First-principles data

Crystal  Space group  Case  Theory  Remark  Result
HfCrP  -  (001) film, about 8 Å thick, with Fe for the outermost Hf  r²SCAN  doubtful  E_vac − EF 4.44 eV
Y3CuGeS7  P6_3  Se at the S position (site 2 of 3), 1 in 28  r²SCAN  -  energy of substitution 0.44 eV
Sc2BiSbO8  Immm  -  r²SCAN  -  E_f -2.35 eV/atom
K2Cu2GeS4  P2/c  Al at the Ge position, 1 in 4  PET-OMat-S+D3(BJ) (machine-learned potential)  -  energy of substitution -1.78 eV
(010)-oriented Ti4Fe2As3 surface  Amm2  22.1 Å film  PBEsol  -  γ_surf 2.28 J/m2
(10-10)-oriented Sc3Pt4In surface  R-3m  4.0 Å film  r²SCAN  -  computed energy gap 0.00 eV
Hf8C5N3  R-3m  -  MS-B86bl  -  density of states within about 0.4 eV of the Fermi energy 0.198 states/eV per atom
MgTi5Ni6  C2/m  -  r²SCAN+rVV10  -  density of states within about 0.4 eV of the Fermi energy 0.933 states/eV per atom
NbPt8  I4/mmm  neutral interstitial O, 27-atom cell  HISS  -  density of states within about 0.4 eV of the Fermi energy 0.530 states/eV per atom
Cd3HgSeS3  Amm2  -  vdW-DF3-opt1  doubtful: the gap is so narrow that the bands may be inverted  CBM effective mass 0.04 mₑ
(11-20)-oriented ordered Hg0.25Zn0.75Se surface  P3m1  10.1 Å film  optB88-vdW  -  ionization energy 5.75 eV
GeSi2  I4_1/amd  neutral Si on the Ge site, 30-atom cell, Ge-rich  r²SCAN  -  defect formation energy -0.04 eV